Simulation summary

When SrPu(BO3)2 (R-3, no. 148) is calculated with r2SCAN shifted to the HSE06 gap, the threshold energy for direct absorption of 1 per micrometer is 3.12 eV, the calculated onset–gap separation (E_onset − E_gap) is 0.00 eV, the threshold energy for direct absorption of 10 per micrometer is 4.63 eV, the optical absorption coefficient for vertical transitions at a wavelength of 589 nm is 0.00 per μm and the maximum theoretical PV efficiency for a 0.5-micrometer-thick absorber (direct absorption only) is 2.3 %.

When Bi4Cu3V2O14 (P-1) is calculated with r2SCAN shifted to the HSE06 gap, the threshold energy for direct absorption of 1 per micrometer is 3.63 eV, the calculated onset–gap separation (E_onset − E_gap) is 0.10 eV, the threshold energy for direct absorption of 10 per micrometer is 3.91 eV, the optical absorption coefficient for vertical transitions at a wavelength of 589 nm is 0.00 per μm and the maximum theoretical PV efficiency for a 0.5-micrometer-thick absorber (direct absorption only) is 0.6 %.

We ran r2SCAN+rVV10 shifted to the HSE06 gap on C26H20N2O8 (P-1, no. 2) and found that its threshold energy for direct absorption of 1 per micrometer is 3.95 eV, its calculated onset–gap separation (E_onset − E_gap) is 0.26 eV, its threshold energy for direct absorption of 10 per micrometer is 4.11 eV, its optical absorption coefficient for vertical transitions at a wavelength of 589 nm is 0.00 per μm and its maximum theoretical PV efficiency for a 0.5-micrometer-thick absorber (direct absorption only) is 0.1 %.

We ran r2SCAN+U shifted to the HSE06 gap on Li2NiCl4 (Cmmm, no. 65) and found that its threshold energy for direct absorption of 1 per micrometer is 4.60 eV, its calculated onset–gap separation (E_onset − E_gap) is 0.17 eV, its threshold energy for direct absorption of 10 per micrometer is 5.09 eV, its optical absorption coefficient for vertical transitions at a wavelength of 589 nm is 0.00 per μm and its maximum theoretical PV efficiency for a 0.5-micrometer-thick absorber (direct absorption only) is 0.0 %.

We ran r2SCAN+rVV10 shifted to the HSE06 gap on CsRbH2Cl4 (I422, no. 97) and found that its threshold energy for direct absorption of 1 per micrometer is 6.84 eV, its calculated onset–gap separation (E_onset − E_gap) is 0.04 eV, its threshold energy for direct absorption of 10 per micrometer is 7.67 eV, its optical absorption coefficient for vertical transitions at a wavelength of 589 nm is 0.00 per μm and its maximum theoretical PV efficiency for a 0.5-micrometer-thick absorber (direct absorption only) is 0.0 %.

When MgAu2O4 (I4_1/a, no. 88) is calculated with r2SCAN shifted to the HSE06 gap, the threshold energy for direct absorption of 1 per micrometer is 3.32 eV, the calculated onset–gap separation (E_onset − E_gap) is 0.37 eV, the threshold energy for direct absorption of 10 per micrometer is 3.73 eV, the optical absorption coefficient for vertical transitions at a wavelength of 589 nm is 0.00 per μm and the maximum theoretical PV efficiency for a 0.5-micrometer-thick absorber (direct absorption only) is 2.6 %.

We ran r2SCAN+rVV10 shifted to the HSE06 gap on C21H15ClO2S (P-1, no. 2) and found that its threshold energy for direct absorption of 1 per micrometer is 3.35 eV, its calculated onset–gap separation (E_onset − E_gap) is 0.11 eV, its threshold energy for direct absorption of 10 per micrometer is 3.46 eV, its optical absorption coefficient for vertical transitions at a wavelength of 589 nm is 0.00 per μm and its maximum theoretical PV efficiency for a 0.5-micrometer-thick absorber (direct absorption only) is 2.0 %.

When Fr2Li2SiO4 (P-1, no. 2) is calculated with r2SCAN shifted to the HSE06 gap, the threshold energy for direct absorption of 1 per micrometer is 5.48 eV, the calculated onset–gap separation (E_onset − E_gap) is 0.81 eV, the threshold energy for direct absorption of 10 per micrometer is 6.18 eV, the optical absorption coefficient for vertical transitions at a wavelength of 589 nm is 0.00 per μm and the maximum theoretical PV efficiency for a 0.5-micrometer-thick absorber (direct absorption only) is 0.0 %.

When Bi5O7F (C2/m, no. 12) is calculated with r2SCAN+rVV10 shifted to the HSE06 gap, the threshold energy for direct absorption of 1 per micrometer is 3.53 eV, the calculated onset–gap separation (E_onset − E_gap) is 0.28 eV, the threshold energy for direct absorption of 10 per micrometer is 3.78 eV, the optical absorption coefficient for vertical transitions at a wavelength of 589 nm is 0.00 per μm and the maximum theoretical PV efficiency for a 0.5-micrometer-thick absorber (direct absorption only) is 1.0 %.

When Ba2Eu2ZnPtO8 (Pnma, no. 62) is calculated with r2SCAN shifted to the HSE06 gap, the threshold energy for direct absorption of 1 per micrometer is 2.81 eV, the calculated onset–gap separation (E_onset − E_gap) is 0.02 eV, the threshold energy for direct absorption of 10 per micrometer is 2.86 eV, the optical absorption coefficient for vertical transitions at a wavelength of 589 nm is 0.00 per μm and the maximum theoretical PV efficiency for a 0.5-micrometer-thick absorber (direct absorption only) is 6.9 %.

When C10H10N4 (P21212) is calculated with r2SCAN+rVV10 shifted to the HSE06 gap, the threshold energy for direct absorption of 1 per micrometer is 4.13 eV, the calculated onset–gap separation (E_onset − E_gap) is 0.27 eV, the threshold energy for direct absorption of 10 per micrometer is 4.68 eV, the optical absorption coefficient for vertical transitions at a wavelength of 589 nm is 0.00 per μm and the maximum theoretical PV efficiency for a 0.5-micrometer-thick absorber (direct absorption only) is 0.0 %.

When K2Be(SeO4)2·2H2O (P2_1/c, no. 14) is calculated with r2SCAN shifted to the HSE06 gap, the threshold energy for direct absorption of 1 per micrometer is 6.64 eV, the calculated onset–gap separation (E_onset − E_gap) is 0.63 eV, the threshold energy for direct absorption of 10 per micrometer is 7.44 eV, the optical absorption coefficient for vertical transitions at a wavelength of 589 nm is 0.00 per μm and the maximum theoretical PV efficiency for a 0.5-micrometer-thick absorber (direct absorption only) is 0.0 %.

We ran r2SCAN+U shifted to the HSE06 gap on MnHfTaO6 (P4_2nm, no. 102) and found that its threshold energy for direct absorption of 1 per micrometer is 2.83 eV, its calculated onset–gap separation (E_onset − E_gap) is 0.05 eV, its threshold energy for direct absorption of 10 per micrometer is 4.27 eV, its optical absorption coefficient for vertical transitions at a wavelength of 589 nm is 0.00 per μm and its maximum theoretical PV efficiency for a 0.5-micrometer-thick absorber (direct absorption only) is 3.8 %.

When SrBi2ZrO6 (R3) is calculated with r2SCAN shifted to the HSE06 gap+SOC, the threshold energy for direct absorption of 1 per micrometer is 3.58 eV, the calculated onset–gap separation (E_onset − E_gap) is 0.03 eV, the threshold energy for direct absorption of 10 per micrometer is 3.66 eV, the optical absorption coefficient for vertical transitions at a wavelength of 589 nm is 0.00 per μm and the maximum theoretical PV efficiency for a 0.5-micrometer-thick absorber (direct absorption only) is 0.9 %.

When C2H3Cd2N3O5S (C2/c, no. 15) is calculated with r2SCAN+rVV10 shifted to the HSE06 gap, the threshold energy for direct absorption of 1 per micrometer is 5.95 eV, the calculated onset–gap separation (E_onset − E_gap) is 0.55 eV, the threshold energy for direct absorption of 10 per micrometer is 6.66 eV, the optical absorption coefficient for vertical transitions at a wavelength of 589 nm is 0.00 per μm and the maximum theoretical PV efficiency for a 0.5-micrometer-thick absorber (direct absorption only) is 0.0 %.

When KAg2AlF6 (R-3) is calculated with r2SCAN shifted to the HSE06 gap, the threshold energy for direct absorption of 1 per micrometer is 5.10 eV, the calculated onset–gap separation (E_onset − E_gap) is 0.53 eV, the threshold energy for direct absorption of 10 per micrometer is 7.60 eV, the optical absorption coefficient for vertical transitions at a wavelength of 589 nm is 0.00 per μm and the maximum theoretical PV efficiency for a 0.5-micrometer-thick absorber (direct absorption only) is 0.0 %.

We ran r2SCAN shifted to the HSE06 gap on SrSnF6 (P312) and found that its threshold energy for direct absorption of 1 per micrometer is 8.29 eV, its calculated onset–gap separation (E_onset − E_gap) is 0.25 eV, its threshold energy for direct absorption of 10 per micrometer is 8.70 eV, its optical absorption coefficient for vertical transitions at a wavelength of 589 nm is 0.00 per μm and its maximum theoretical PV efficiency for a 0.5-micrometer-thick absorber (direct absorption only) is 0.0 %.

When ZnTeO4 (C2/c, no. 15) is calculated with r2SCAN shifted to the HSE06 gap, the threshold energy for direct absorption of 1 per micrometer is 3.65 eV, the calculated onset–gap separation (E_onset − E_gap) is 0.19 eV, the threshold energy for direct absorption of 10 per micrometer is 4.77 eV, the optical absorption coefficient for vertical transitions at a wavelength of 589 nm is 0.00 per μm and the maximum theoretical PV efficiency for a 0.5-micrometer-thick absorber (direct absorption only) is 0.8 %.

When Ba4Ti11O26 (P1, no. 1) is calculated with r2SCAN shifted to the HSE06 gap, the threshold energy for direct absorption of 1 per micrometer is 4.54 eV, the calculated onset–gap separation (E_onset − E_gap) is 0.08 eV, the threshold energy for direct absorption of 10 per micrometer is 4.82 eV, the optical absorption coefficient for vertical transitions at a wavelength of 589 nm is 0.00 per μm and the maximum theoretical PV efficiency for a 0.5-micrometer-thick absorber (direct absorption only) is 0.0 %.

We ran r2SCAN shifted to the HSE06 gap on TiO2 (Pbcn) and found that its threshold energy for direct absorption of 1 per micrometer is 3.99 eV, its calculated onset–gap separation (E_onset − E_gap) is 0.30 eV, its threshold energy for direct absorption of 10 per micrometer is 4.26 eV, its optical absorption coefficient for vertical transitions at a wavelength of 589 nm is 0.00 per μm and its maximum theoretical PV efficiency for a 0.5-micrometer-thick absorber (direct absorption only) is 0.1 %.

When SrCd3Br8 (R-3m) is calculated with r2SCAN+rVV10 shifted to the HSE06 gap, the threshold energy for direct absorption of 1 per micrometer is 4.10 eV, the calculated onset–gap separation (E_onset − E_gap) is 0.14 eV, the threshold energy for direct absorption of 10 per micrometer is 4.98 eV, the optical absorption coefficient for vertical transitions at a wavelength of 589 nm is 0.00 per μm and the maximum theoretical PV efficiency for a 0.5-micrometer-thick absorber (direct absorption only) is 0.0 %.

When PbLa3VO8 (Cmcm) is calculated with r2SCAN shifted to the HSE06 gap, the threshold energy for direct absorption of 1 per micrometer is 4.02 eV, the calculated onset–gap separation (E_onset − E_gap) is 0.12 eV, the threshold energy for direct absorption of 10 per micrometer is 4.19 eV, the optical absorption coefficient for vertical transitions at a wavelength of 589 nm is 0.00 per μm and the maximum theoretical PV efficiency for a 0.5-micrometer-thick absorber (direct absorption only) is 0.0 %.

We ran r2SCAN+U shifted to the HSE06 gap on olivine FePO4 (Pnma, no. 62) and found that its threshold energy for direct absorption of 1 per micrometer is 3.94 eV, its calculated onset–gap separation (E_onset − E_gap) is 0.09 eV, its threshold energy for direct absorption of 10 per micrometer is 4.01 eV, its optical absorption coefficient for vertical transitions at a wavelength of 589 nm is 0.00 per μm and its maximum theoretical PV efficiency for a 0.5-micrometer-thick absorber (direct absorption only) is 0.1 %.

We ran r2SCAN+rVV10 shifted to the HSE06 gap on C14H14MoO6 (P-1) and found that its threshold energy for direct absorption of 1 per micrometer is 3.49 eV, its calculated onset–gap separation (E_onset − E_gap) is 0.02 eV, its threshold energy for direct absorption of 10 per micrometer is 4.26 eV, its optical absorption coefficient for vertical transitions at a wavelength of 589 nm is 0.00 per μm and its maximum theoretical PV efficiency for a 0.5-micrometer-thick absorber (direct absorption only) is 0.7 %.

We ran r2SCAN shifted to the HSE06 gap on Hf2ON2 (P1, no. 1) and found that its threshold energy for direct absorption of 1 per micrometer is 3.70 eV, its calculated onset–gap separation (E_onset − E_gap) is 0.63 eV, its threshold energy for direct absorption of 10 per micrometer is 4.23 eV, its optical absorption coefficient for vertical transitions at a wavelength of 589 nm is 0.00 per μm and its maximum theoretical PV efficiency for a 0.5-micrometer-thick absorber (direct absorption only) is 1.2 %.

We ran r2SCAN+rVV10 shifted to the HSE06 gap on C8H24N4P4 (I4_1/a, no. 88) and found that its threshold energy for direct absorption of 1 per micrometer is 6.06 eV, its calculated onset–gap separation (E_onset − E_gap) is 0.56 eV, its threshold energy for direct absorption of 10 per micrometer is 7.09 eV, its optical absorption coefficient for vertical transitions at a wavelength of 589 nm is 0.00 per μm and its maximum theoretical PV efficiency for a 0.5-micrometer-thick absorber (direct absorption only) is 0.0 %.

We ran r2SCAN shifted to the HSE06 gap on NaLi3(NH2)4 (I-4, no. 82) and found that its threshold energy for direct absorption of 1 per micrometer is 4.35 eV, its calculated onset–gap separation (E_onset − E_gap) is 0.18 eV, its threshold energy for direct absorption of 10 per micrometer is 5.42 eV, its optical absorption coefficient for vertical transitions at a wavelength of 589 nm is 0.00 per μm and its maximum theoretical PV efficiency for a 0.5-micrometer-thick absorber (direct absorption only) is 0.0 %.

We ran r2SCAN+rVV10 shifted to the HSE06 gap on C2H5N2Cl (Cmc2_1, no. 36) and found that its threshold energy for direct absorption of 1 per micrometer is 6.37 eV, its calculated onset–gap separation (E_onset − E_gap) is 0.02 eV, its threshold energy for direct absorption of 10 per micrometer is 6.66 eV, its optical absorption coefficient for vertical transitions at a wavelength of 589 nm is 0.00 per μm and its maximum theoretical PV efficiency for a 0.5-micrometer-thick absorber (direct absorption only) is 0.0 %.

We ran r2SCAN+rVV10 shifted to the HSE06 gap on AgOCN (P2_1/m, no. 11) and found that its threshold energy for direct absorption of 1 per micrometer is 5.16 eV, its calculated onset–gap separation (E_onset − E_gap) is 0.71 eV, its threshold energy for direct absorption of 10 per micrometer is 5.49 eV, its optical absorption coefficient for vertical transitions at a wavelength of 589 nm is 0.00 per μm and its maximum theoretical PV efficiency for a 0.5-micrometer-thick absorber (direct absorption only) is 0.0 %.

We ran r2SCAN shifted to the HSE06 gap+SOC on RbMgAsI6 (P312, no. 149) and found that its threshold energy for direct absorption of 1 per micrometer is 2.97 eV, its calculated onset–gap separation (E_onset − E_gap) is 0.02 eV, its threshold energy for direct absorption of 10 per micrometer is 3.08 eV, its optical absorption coefficient for vertical transitions at a wavelength of 589 nm is 0.00 per μm and its maximum theoretical PV efficiency for a 0.5-micrometer-thick absorber (direct absorption only) is 5.0 %.

When SrSb2F12 (P-1, no. 2) is calculated with r2SCAN+rVV10 shifted to the HSE06 gap, the threshold energy for direct absorption of 1 per micrometer is 7.38 eV, the calculated onset–gap separation (E_onset − E_gap) is 0.14 eV, the threshold energy for direct absorption of 10 per micrometer is 7.85 eV, the optical absorption coefficient for vertical transitions at a wavelength of 589 nm is 0.00 per μm and the maximum theoretical PV efficiency for a 0.5-micrometer-thick absorber (direct absorption only) is 0.0 %.

When Ca5O4(OH)2 (P-3m1, no. 164) is calculated with r2SCAN+rVV10 shifted to the HSE06 gap, the threshold energy for direct absorption of 1 per micrometer is 5.80 eV, the calculated onset–gap separation (E_onset − E_gap) is 0.16 eV, the threshold energy for direct absorption of 10 per micrometer is 5.95 eV, the optical absorption coefficient for vertical transitions at a wavelength of 589 nm is 0.00 per μm and the maximum theoretical PV efficiency for a 0.5-micrometer-thick absorber (direct absorption only) is 0.0 %.